DFT results

Calculations on HgBeF4 (space group I41/a) with r²SCAN yield a shear modulus of 28 GPa and a Young's modulus of 78 GPa.
With r²SCAN, we obtain for ScBC (space group P-6m2) a phonon-limited resistivity at 300 K along the best direction in r2SCAN of 7.45 μΩ cm, a ratio of the highest to the lowest resistivity by direction in r2SCAN of 1.03, a phonon-limited resistivity at 77 K by Ziman's formula in r2SCAN of 0.18 μΩ cm, a rise of the phonon-limited resistivity with temperature at 300 K in r2SCAN of 0.57 % per K, a Drude lifetime of the electrons at 300 K in r2SCAN of 39.7 fs and a plasma energy in r2SCAN of 4.03 eV.
Calculations on Cs2AgSbI6 (space group Fm-3m) with r2SCAN+rVV10, averaged at 300 K yield a mean hole mass of 0.32 mₑ.
With r²SCAN, we obtain for Sr2AuSi3 (space group Fmmm) a width of the hyperbolic range of photon energy of 0.00 eV, a chroma C* of 4, a lightness L* of 70, a redness a* of -2, a yellowness b* of -3 and a least plasma energy over polarisations of 1.37 eV.